r2SCAN+rVV10 gives tetragonal SnZnK₂Te₄ (space group I4̄2m, no. 121) a density of 4.93 g/cm³, an energy above competing phases of -8 meV/atom and a cohesive energy of 2.90 eV/atom. DFT (r2SCAN) predicts that orthorhombic ZnMgGe₂As₄ (space group P222₁, no. 17) has a shear modulus of 35 GPa and a Young's modulus of 89 GPa. PBEsol, with the gap widened to HSE06's gives hexagonal InTe (space group P6₃/mmc, no. 194) (carriers: holes) an electronic permittivity with the gap widened to HSE06's of 7.6 and a static permittivity with the gap widened to HSE06's of 9.8. DFT (r2SCAN) gives double perovskite TaAlSr₂O₆ (space group Fm3̄m, no. 225) (temperature: 300) a lattice thermal conductivity along c at 300 K by the Boltzmann equation in r2SCAN of 9.27 W/(m K).